Cu4CoO5 (space group C2/c) was studied in r²SCAN+U, where its volume per atom equals 11 Å^3/atom. When AgTaO3 (perovskite type) is measured, the density is 9.244 g/cm³ (X-ray cell volume). Within r²SCANh, silver tantalate (space group R-3c) is found to have a calculated direct band gap of 3.26 eV, a calculated band gap with SOC of 3.12 eV, a crystal density of 9.29 g/cm3 and an energy relative to the most stable decomposition products of -6 meV/atom. EuPdAl4 (space group Cmcm) was studied in r²SCAN, where its largest atom-resolved magnetic moment equals 6.72 μB, its spontaneous magnetization equals 0.00 T, its modulus of the electron spin polarization P(EF) equals 0.0 % and its FM stabilisation energy against the most favourable competing order equals -25.7 meV per magnetic atom. Within r²SCAN, DyRh4Pb (space group P6_3mc) is found to have a volume per atom of 17 Å^3/atom. Within r²SCAN, Ca2Rh3B (space group R-3m) is found to have a magnetization M of 0.0 Bohr magnetons per atom. Within r²SCAN, HfPdGe (space group P-62m) is found to have a calculated energy gap of 0.0 eV. Within HSE06, BiB2O3F3 (space group P1) is found to have a volume per atom of 14 Å^3/atom. In the lab, LiOH·H2O (C2/m) shows a formation enthalpy of -188.77 kcal/mol for LiOH(H2O) (single crystal, 298 K). Within r²SCAN+D4, LiOH·H2O (space group C2/m) is found to have a formation enthalpy of -1.4 eV atom⁻¹. Within r²SCAN, Na2LiVO4 (space group Pc) is found to have a magnetization M of 0.0 Bohr magnetons per atom. Within r²SCAN+U+rVV10, Sr4MgCrO4(CO3)2 (space group C2) is found to have a magnetization M of 0.0 Bohr magnetons per atom. LiMgAlF6 (space group P321) was studied in HSE06, where its calculated energy gap equals 10.4 eV. KBiF6 (space group R-3) was studied in PBE, where its magnetization M equals 0.0 Bohr magnetons per atom.